Formula & Symmetry & Theory & Theoretical energy separation between the highest filled and lowest empty states [eV] \\
\hline
ordered In0.25Ga0.75As & Pmm2, #25 & PBEsol & 0.080 \\
In3Ga3As4Sb2 & Pmm2 & r2SCAN & 0.000 \\